Calculated properties

- a-SiO₂ with an OH site density of 4.1 sites/nm², PH3 adsorbed, 1.45 nm² cell, gas at 10 Pa: transition-state theory on ωB97M-V//r2SCAN+rVV10 (remark: not checked against measurements; one patch of a glass that a learned potential made; the slab has a lower form) lg θeq for molecular adsorption at 250 °C, with no reactions considered -6.9
- amorphous Si3N4 with 4.3 NH2 and 4.3 NH per nm², dichlorodimethylsilane adsorbed, 1.16 nm² cell, gas at 10 Pa: transition-state theory on optB88-vdW//r2SCAN+rVV10 (remark: not checked against measurements; one patch of a glass that a learned potential made; the slab has a lower form) lg θeq for molecular adsorption at 250 °C, with no reactions considered -7.6